Calculated properties

With DFT (PBEsol), we obtain for L12 In3Y (at 6 GPa) a calculated band gap of 0.00 eV. When In3Y (L1_2, Pm-3m) at ambient pressure is measured, the band gap is 0 eV (a metal, no gap).
With DFT (PBEsol), we obtain for wurtzite BP an a of 3.180 Å, a lattice parameter c of 5.275 Å, a mass density of 3.004 g/cc and an average nearest-neighbour interatomic distance of 1.952 Å. In the lab, BP (cubic, F-43m) shows a density of 2.97 g/cm³ (theoretical density).
With r2SCAN meta-GGA, we obtain for hexagonal ordered Zr0.5Ti0.5N (space group P-6m2, hexagonal) a cell volume per atom of 10.8 Å³ per atom.
Calculations on trigonal CuNiSn (space group P3m1, trigonal) with DFT (PBEsol) yield a lowest Γ-point phonon frequency excluding acoustic modes (imaginary reported as negative) of 103.7 1/cm.